Computed values

Within DFT-HSE06, an Al atom (bonded to 3 N at 1.76 to 1.89 Å; 2.2 Å from the defect's centre; 1.1 Å into the Al0.25Ga0.75N from the interface at the N face (000-1) of Al0.25Ga0.75N) at an N vacancy (charge +1; 3.3 Å into the Al0.25Ga0.75N from the interface at the N face (000-1) of Al0.25Ga0.75N) in a stack of Al0.25Ga0.75N with Si3N4 films on its polar faces (remark: one small model of the interface) is found to have an intrinsic-atomic-orbital (IAO) charge of Al (ground state) of 1.02 e.

Within DFT-HSE06, an Al atom (bonded to 4 O at 1.81 to 2.06 Å; 1.7 Å from the defect's centre; at the interface) at an O vacancy (charge -2; 0.5 Å into the amorphous HfO2 from the interface) in a stack of a-HfO2 on a-Al2O3 (remark: one small model of the interface; includes a wider rearrangement of the stack) is found to have an intrinsic-atomic-orbital (IAO) charge of Al (ground state) of 0.88 e.